Relaxed structures from a DFT study of P on Ga's site at the As core of the 30° Shockley partial in GaAs (F-43m)

They can include metastable forms and reference structures, such as a clean host or a free molecule. Learned potentials proposed many of the starting structures, and made any amorphous part.

The defect in the dipole's cell (As288Ga287P, charge -1, net moment 1 μB), relaxed in r2SCAN:
576
Lattice="21.4436 -19.6645 0.9696 20.3312 19.6645 -0.8532 0 0 16.0337" pbc="T T T"
As 12.503 9.422 -0.353
Ga 28.725 10.243 -0.292
As 17.196 6.135 -0.179
As 24.153 6.124 -0.152
Ga 26.459 6.943 -0.207
As 19.494 9.4 -0.163
As 26.429 9.395 -0.213
Ga 14.836 10.226 -0.23
Ga 21.812 10.216 -0.16
As 14.86 12.684 -0.203
Ga 24.136 13.497 -0.162
As 21.911 2.851 -0.069
Ga 17.252 3.68 -0.111
Ga 24.216 3.671 -0.097
Ga 19.516 6.944 -0.149
As 21.821 12.674 -0.127
Ga 17.192 13.493 -0.133
As 24.18 15.96 -0.092
Ga 22.019 0.398 0.048
As 17.258 15.948 -0.048
Ga 19.592 16.778 -0.026
As 12.848 -0.432 0.118
P 8.439 0.39 0.057
Ga 15.122 0.412 0.051
Ga 26.858 -2.859 0.24
Ga 12.943 -2.881 0.275
As 29.295 -6.938 0.408
Ga 10.694 -6.189 0.446
As 10.674 -3.754 0.428
As 31.642 -3.584 0.397
Ga 31.623 -6.066 0.499
As 8.386 -6.986 0.588
Ga 6.179 -2.916 0.672
Ga 4.059 0.484 0.846
Ga 33.999 -2.805 0.861
As 6.378 -0.415 0.939
As 41.231 -0.424 1.094
Ga 38.942 0.414 1.161
As 4.275 2.914 1.196
As 34.162 -0.363 1.279
Ga 6.648 3.688 1.321
As 6.659 6.147 1.397
Ga 34.491 3.75 1.505
As 34.528 6.192 1.533
Ga 8.999 6.941 1.573
Ga 11.334 10.262 1.625
As 11.425 2.832 1.716
As 32.191 2.996 1.673
As 13.693 6.138 1.733
Ga 29.909 7.002 1.668
As 29.89 9.442 1.687
Ga 13.742 3.679 1.815
Ga 27.678 3.68 1.849
As 27.623 6.137 1.788
Ga 16.02 6.95 1.812
As 16.005 9.408 1.788
As 22.961 9.388 1.841
Ga 18.331 10.22 1.839
Ga 25.27 10.203 1.801
As 25.259 12.652 1.831
As 18.427 2.856 1.915
As 25.381 2.855 1.911
Ga 20.74 3.669 1.923
As 20.678 6.122 1.864
Ga 22.991 6.936 1.853
As 18.349 12.677 1.873
Ga 20.672 13.497 1.887
Ga 23.056 16.792 1.936
As 23.215 -0.422 2.05
As 30.04 -0.408 1.953
Ga 25.515 0.402 2.01
As 20.732 15.955 1.967
As 9.467 -0.555 2.118
As 16.244 -0.412 2.097
Ga 11.692 0.409 2.092
Ga 18.548 0.406 2.063
As 18.739 -16.787 2.209
Ga 21.055 -15.961 2.175
As 21.039 -3.687 2.192
Ga 16.386 -2.863 2.209
Ga 23.351 -2.873 2.195
As 21.113 -13.505 2.255
Ga 16.5 -12.667 2.311
Ga 23.435 -12.689 2.267
As 16.502 -10.216 2.332
As 23.454 -10.232 2.296
Ga 18.811 -9.405 2.292
Ga 25.78 -9.423 2.343
As 18.787 -6.952 2.273
As 25.769 -6.963 2.313
Ga 14.143 -6.142 2.342
Ga 21.099 -6.14 2.26
As 14.09 -3.69 2.287
As 28.05 -3.68 2.288
Ga 30.371 -2.821 2.322
Ga 11.866 -9.406 2.448
Ga 28.093 -6.136 2.384
Ga 9.521 -2.985 2.448
Ga 32.167 0.656 2.374
As 30.456 -10.249 2.497
As 11.838 -6.955 2.46
As 32.795 -6.927 2.54
Ga 7.231 -6.206 2.619
As 7.234 -3.765 2.679
Ga 35.137 -6.144 2.759
As 35.192 -3.687 2.843
Ga 37.55 -2.887 2.934
As 2.948 -0.404 2.892
Ga 0.623 0.415 2.993
As 37.79 -0.434 3.141
Ga 7.445 0.425 3.083
Ga 35.508 0.369 3.243
As 7.783 2.856 3.36
As 35.62 2.858 3.458
As 10.166 6.08 3.616
Ga 33.377 7.002 3.552
Ga 10.169 3.592 3.651
Ga 31.084 3.849 3.687
As 31.051 6.263 3.675
Ga 12.494 6.935 3.711
As 12.497 9.411 3.658
Ga 28.737 10.221 3.716
As 28.841 2.862 3.84
As 17.19 6.125 3.832
Ga 26.464 6.947 3.798
As 19.489 9.393 3.845
As 26.431 9.397 3.794
Ga 14.829 10.225 3.78
Ga 21.806 10.209 3.85
As 14.85 12.688 3.807
As 14.926 2.852 3.857
As 21.914 2.851 3.936
Ga 17.249 3.67 3.902
Ga 24.217 3.669 3.909
As 24.158 6.123 3.854
Ga 19.511 6.938 3.861
As 21.812 12.665 3.883
Ga 17.183 13.494 3.879
Ga 24.125 13.482 3.854
As 24.162 15.941 3.927
Ga 22.049 0.399 4.041
Ga 28.911 0.381 3.978
As 17.241 15.95 3.969
Ga 19.574 16.781 3.984
As 19.752 -0.419 4.058
As 26.626 -0.423 4.057
Ga 15.046 0.404 4.089
As 22.208 -16.786 4.17
Ga 17.584 -15.963 4.23
Ga 24.537 -15.957 4.185
As 17.566 -3.687 4.209
As 24.53 -3.696 4.223
Ga 19.869 -2.87 4.183
As 12.724 -0.432 4.193
As 17.643 -13.504 4.298
As 24.597 -13.5 4.275
Ga 19.955 -12.686 4.267
As 19.968 -10.228 4.294
Ga 15.346 -9.406 4.345
Ga 22.285 -9.415 4.296
As 15.32 -6.958 4.329
As 22.266 -6.959 4.274
Ga 24.587 -6.15 4.302
Ga 17.624 -6.139 4.276
Ga 12.93 -2.88 4.295
Ga 26.847 -2.868 4.256
Ga 26.929 -12.687 4.356
As 13.042 -10.224 4.42
As 26.955 -10.224 4.367
As 29.298 -6.93 4.417
As 31.657 -3.581 4.401
Ga 29.288 -9.403 4.473
Ga 10.675 -6.147 4.487
Ga 31.629 -6.063 4.505
As 10.635 -3.678 4.509
As 8.387 -7 4.603
Ga 6.149 -2.927 4.74
Ga 34.038 -2.843 4.852
Ga 32.251 0.652 4.857
As 6.306 -0.467 4.999
Ga 4.031 0.426 4.966
As 41.192 -0.419 5.094
Ga 38.892 0.414 5.182
As 4.244 2.88 5.223
As 34.374 -0.429 5.271
Ga 6.589 3.701 5.334
As 6.644 6.156 5.408
Ga 34.511 3.757 5.479
As 34.534 6.198 5.535
As 32.228 2.977 5.635
Ga 8.99 6.934 5.581
Ga 11.328 10.259 5.633
As 11.383 2.783 5.741
As 13.676 6.112 5.745
Ga 29.904 7.001 5.707
As 29.892 9.435 5.709
Ga 13.72 3.646 5.828
Ga 27.669 3.681 5.827
As 27.617 6.136 5.796
Ga 16.007 6.934 5.82
As 15.995 9.394 5.794
As 22.959 9.384 5.849
Ga 18.322 10.206 5.846
Ga 25.269 10.194 5.811
As 25.255 12.642 5.845
As 30.24 -0.35 5.948
As 18.437 2.855 5.921
As 25.374 2.853 5.919
Ga 20.747 3.668 5.93
As 20.681 6.121 5.871
Ga 22.993 6.933 5.858
As 18.338 12.663 5.878
Ga 20.658 13.484 5.896
Ga 18.588 0.405 6.043
Ga 25.479 0.399 6.047
As 20.706 15.94 5.972
Ga 23.021 16.775 5.953
As 16.298 -0.423 6.061
As 23.189 -0.427 6.073
As 18.726 -16.786 6.218
Ga 21.046 -15.961 6.187
As 21.036 -3.69 6.203
Ga 16.406 -2.875 6.208
Ga 23.348 -2.878 6.207
As 21.109 -13.503 6.263
Ga 16.506 -12.664 6.316
Ga 23.431 -12.683 6.281
As 16.503 -10.215 6.342
As 23.454 -10.226 6.306
Ga 18.812 -9.405 6.302
As 18.785 -6.953 6.284
As 25.776 -6.951 6.324
Ga 14.16 -6.162 6.34
Ga 21.098 -6.142 6.271
As 14.116 -3.711 6.277
As 28.073 -3.659 6.293
Ga 30.399 -2.782 6.321
Ga 11.609 0.371 6.271
Ga 11.879 -9.45 6.437
Ga 25.78 -9.412 6.36
As 11.869 -7.014 6.431
Ga 28.104 -6.121 6.393
As 30.451 -10.254 6.504
As 32.789 -6.929 6.551
Ga 7.23 -6.225 6.634
Ga 9.518 -3.008 6.624
As 7.224 -3.79 6.718
Ga 35.129 -6.144 6.777
As 35.174 -3.685 6.876
As 2.828 -0.422 6.924
Ga 37.525 -2.874 6.95
Ga 0.554 0.419 7
Ga 7.336 0.432 7.047
As 37.709 -0.413 7.181
As 9.504 -0.622 7.282
Ga 35.413 0.448 7.323
As 7.754 2.852 7.343
As 35.601 2.907 7.477
As 10.154 6.079 7.624
Ga 33.375 6.989 7.564
Ga 10.148 3.596 7.663
Ga 31.085 3.726 7.674
As 31.071 6.178 7.676
Ga 12.486 6.931 7.72
As 12.491 9.406 7.664
Ga 28.726 10.214 7.725
As 28.812 2.883 7.84
As 17.194 6.13 7.838
Ga 26.457 6.933 7.81
As 26.426 9.383 7.804
Ga 14.825 10.214 7.787
As 14.849 12.675 7.813
Ga 28.995 0.439 7.913
As 14.945 2.849 7.862
As 21.914 2.848 7.947
Ga 17.257 3.678 7.905
Ga 24.217 3.668 7.92
As 24.151 6.119 7.864
Ga 19.514 6.939 7.868
As 19.486 9.392 7.854
Ga 21.803 10.204 7.858
As 21.801 12.657 7.892
Ga 17.18 13.486 7.884
Ga 24.112 13.473 7.863
As 24.131 15.922 7.935
As 26.694 -0.411 8.036
As 17.237 15.941 7.966
Ga 19.564 16.774 7.992
As 19.729 -0.419 8.079
Ga 15.202 0.407 8.069
Ga 22.027 0.396 8.062
As 22.189 -16.786 8.183
Ga 17.582 -15.957 8.244
Ga 24.52 -15.959 8.205
As 17.562 -3.688 8.224
As 24.538 -3.689 8.232
Ga 19.865 -2.87 8.195
As 12.956 -0.463 8.153
As 17.64 -13.499 8.309
As 24.589 -13.502 8.286
Ga 19.954 -12.684 8.278
As 19.969 -10.227 8.303
Ga 22.287 -9.413 8.308
As 15.315 -6.962 8.345
As 22.27 -6.957 8.284
Ga 17.62 -6.141 8.288
Ga 24.592 -6.146 8.313
Ga 12.981 -2.924 8.296
Ga 26.857 -2.859 8.258
Ga 26.923 -12.696 8.378
As 13.033 -10.23 8.44
As 26.952 -10.231 8.381
Ga 15.339 -9.413 8.357
As 29.293 -6.935 8.427
As 31.642 -3.583 8.414
Ga 29.285 -9.41 8.483
Ga 10.73 -6.31 8.476
Ga 31.622 -6.065 8.517
As 10.753 -3.904 8.483
As 8.395 -7.023 8.608
Ga 6.099 -2.913 8.739
Ga 34 -2.803 8.877
As 6.126 -0.449 8.936
Ga 3.89 0.423 8.986
As 41.181 -0.427 9.107
Ga 38.908 0.414 9.17
As 4.221 2.868 9.236
As 34.168 -0.361 9.292
Ga 6.59 3.657 9.354
As 6.641 6.123 9.423
Ga 34.491 3.749 9.523
As 34.527 6.192 9.555
Ga 8.982 6.922 9.595
Ga 11.325 10.253 9.642
As 11.422 2.799 9.723
As 32.191 2.995 9.691
As 13.686 6.126 9.747
Ga 29.909 6.993 9.687
As 29.893 9.43 9.708
As 9.551 -0.631 9.827
Ga 13.736 3.667 9.826
As 27.622 6.132 9.806
Ga 16.013 6.942 9.828
As 15.997 9.399 9.805
Ga 25.27 10.199 9.817
As 25.262 12.645 9.846
As 18.435 2.856 9.93
As 25.38 2.854 9.929
Ga 20.745 3.669 9.938
Ga 27.678 3.677 9.867
As 20.68 6.121 9.88
Ga 22.992 6.934 9.869
As 22.96 9.385 9.857
Ga 18.322 10.21 9.856
As 18.332 12.665 9.89
Ga 20.651 13.482 9.906
As 30.042 -0.408 9.972
Ga 25.514 0.401 10.029
As 20.69 15.934 9.983
Ga 23.002 16.767 9.96
As 16.292 -0.417 10.118
As 23.213 -0.422 10.07
Ga 11.747 0.375 10.091
Ga 18.582 0.406 10.081
As 18.724 -16.787 10.227
Ga 21.039 -15.958 10.201
As 21.039 -3.686 10.212
Ga 16.409 -2.87 10.227
Ga 23.351 -2.873 10.214
As 21.107 -13.502 10.275
Ga 16.5 -12.668 10.33
Ga 23.431 -12.69 10.296
As 23.451 -10.232 10.318
Ga 18.811 -9.406 10.311
As 18.786 -6.953 10.294
As 25.768 -6.966 10.338
Ga 21.099 -6.14 10.279
As 14.121 -3.708 10.311
As 28.049 -3.68 10.306
Ga 30.37 -2.821 10.34
As 16.501 -10.218 10.353
Ga 25.779 -9.426 10.376
Ga 14.157 -6.16 10.36
Ga 28.091 -6.136 10.404
Ga 9.557 -3.024 10.418
Ga 32.172 0.654 10.392
As 30.448 -10.262 10.514
Ga 11.88 -9.449 10.474
As 11.869 -7.014 10.494
As 32.79 -6.934 10.557
Ga 7.236 -6.208 10.623
As 7.249 -3.779 10.678
Ga 35.132 -6.149 10.776
As 35.187 -3.691 10.861
Ga 7.415 0.308 10.905
Ga 37.543 -2.889 10.955
As 2.768 -0.439 10.959
Ga 0.513 0.418 11.035
As 37.786 -0.435 11.167
Ga 35.506 0.367 11.266
As 7.808 2.754 11.319
As 35.616 2.857 11.479
As 10.164 6.061 11.625
Ga 33.379 6.998 11.58
Ga 10.17 3.568 11.664
Ga 31.084 3.848 11.707
As 31.051 6.263 11.697
Ga 12.489 6.93 11.725
As 12.493 9.406 11.672
Ga 28.736 10.226 11.731
As 17.192 6.127 11.846
Ga 26.464 6.948 11.816
As 26.432 9.398 11.811
Ga 14.825 10.221 11.797
As 14.845 12.684 11.825
As 14.934 2.858 11.868
As 28.841 2.862 11.859
Ga 17.253 3.673 11.913
Ga 24.217 3.67 11.927
As 24.158 6.123 11.872
Ga 19.512 6.937 11.876
As 19.488 9.391 11.861
Ga 21.803 10.205 11.865
As 21.808 12.657 11.896
Ga 17.178 13.49 11.899
Ga 24.119 13.479 11.863
As 24.157 15.923 11.923
Ga 28.911 0.381 11.997
As 21.914 2.852 11.954
As 17.234 15.945 11.99
Ga 19.564 16.775 12.009
As 19.754 -0.416 12.09
As 26.625 -0.422 12.076
Ga 15.079 0.411 12.086
Ga 22.05 0.401 12.065
As 22.182 -16.788 12.194
Ga 24.523 -15.973 12.221
As 17.569 -3.686 12.238
As 24.528 -3.694 12.243
Ga 19.87 -2.868 12.206
As 12.782 -0.428 12.176
Ga 17.579 -15.963 12.252
As 17.64 -13.504 12.319
As 24.59 -13.514 12.301
Ga 19.952 -12.685 12.288
As 19.965 -10.227 12.314
Ga 22.282 -9.412 12.316
As 22.264 -6.957 12.294
Ga 17.625 -6.138 12.299
Ga 24.586 -6.148 12.322
Ga 12.934 -2.881 12.294
Ga 26.846 -2.867 12.275
Ga 26.934 -12.729 12.4
As 26.958 -10.253 12.395
Ga 15.346 -9.406 12.369
As 15.321 -6.957 12.359
As 29.296 -6.938 12.434
As 31.656 -3.584 12.419
As 13.045 -10.23 12.46
Ga 29.284 -9.414 12.491
Ga 10.681 -6.158 12.481
Ga 31.626 -6.068 12.523
As 10.652 -3.702 12.483
As 8.388 -6.997 12.613
Ga 6.108 -2.842 12.668
Ga 34.038 -2.844 12.872
Ga 4.103 0.335 12.886
Ga 32.254 0.65 12.877
As 6.382 -0.46 12.983
As 41.159 -0.425 13.152
Ga 38.872 0.413 13.224
As 4.243 2.811 13.225
As 34.376 -0.431 13.294
Ga 6.611 3.539 13.325
As 6.669 6.05 13.436
Ga 34.511 3.756 13.503
As 34.535 6.197 13.562
Ga 8.989 6.915 13.591
Ga 11.326 10.254 13.648
As 11.418 2.807 13.748
As 32.228 2.975 13.655
Ga 29.903 7.011 13.726
As 29.889 9.448 13.729
Ga 13.729 3.669 13.836
Ga 27.67 3.685 13.845
As 13.69 6.13 13.756
As 27.618 6.141 13.815
Ga 16.016 6.946 13.834
As 16.003 9.404 13.811
Ga 25.271 10.205 13.826
As 18.433 2.858 13.939
As 25.374 2.855 13.938
Ga 20.744 3.67 13.948
As 20.681 6.123 13.888
Ga 22.993 6.936 13.875
As 22.962 9.388 13.865
Ga 18.329 10.213 13.863
As 18.346 12.669 13.895
As 25.263 12.652 13.853
Ga 20.668 13.489 13.909
As 30.241 -0.351 13.966
As 20.727 15.944 13.987
Ga 23.048 16.78 13.954
As 9.268 -0.466 14.081
As 16.275 -0.413 14.092
As 23.188 -0.424 14.096
Ga 18.571 0.408 14.07
Ga 25.478 0.402 14.066
As 18.72 -16.787 14.241
Ga 21.04 -15.961 14.21
As 21.035 -3.687 14.225
Ga 16.392 -2.866 14.228
Ga 23.346 -2.874 14.226
Ga 11.572 0.365 14.183
As 21.106 -13.503 14.284
Ga 16.505 -12.663 14.337
Ga 23.428 -12.683 14.297
As 23.453 -10.225 14.323
Ga 18.811 -9.403 14.323
As 18.784 -6.951 14.307
As 25.777 -6.956 14.341
Ga 21.096 -6.14 14.291
As 14.098 -3.692 14.3
As 28.073 -3.661 14.31
Ga 30.399 -2.784 14.338
As 16.502 -10.214 14.365
Ga 25.782 -9.417 14.375
Ga 14.149 -6.143 14.361
Ga 28.103 -6.123 14.408
As 30.449 -10.268 14.517
Ga 11.871 -9.42 14.466
As 11.851 -6.977 14.461
Ga 9.492 -2.864 14.521
As 32.788 -6.933 14.567
Ga 7.232 -6.186 14.637
As 7.225 -3.754 14.649
Ga 35.129 -6.146 14.796
As 35.174 -3.687 14.896
As 2.894 -0.419 14.903
Ga 37.527 -2.877 14.975
Ga 0.608 0.415 15.017
As 37.707 -0.417 15.221
Ga 35.413 0.446 15.353
As 7.867 2.779 15.418
As 35.603 2.904 15.498
As 10.181 6.112 15.636
Ga 33.371 7.001 15.584
Ga 10.197 3.643 15.677
Ga 31.085 3.73 15.691
As 31.07 6.183 15.692
Ga 12.507 6.952 15.733
Ga 28.996 0.441 15.929
As 14.937 2.86 15.877
As 28.813 2.886 15.856
As 19.717 -0.415 16.102
As 26.696 -0.411 16.052
As 22.209 -16.786 16.194
Ga 24.545 -15.961 16.187
As 17.551 -3.682 16.244
As 24.539 -3.688 16.247
Ga 19.856 -2.867 16.214
Ga 17.583 -15.958 16.265
As 17.641 -13.5 16.328
As 24.597 -13.504 16.293
Ga 19.954 -12.684 16.296
As 19.97 -10.227 16.321
Ga 22.287 -9.412 16.323
As 22.271 -6.956 16.3
Ga 17.613 -6.135 16.307
Ga 24.592 -6.144 16.326
Ga 26.939 -12.717 16.369
As 26.959 -10.246 16.388
Ga 15.335 -9.403 16.376
As 15.306 -6.951 16.364
As 13.026 -10.213 16.461
Ga 29.287 -9.414 16.494
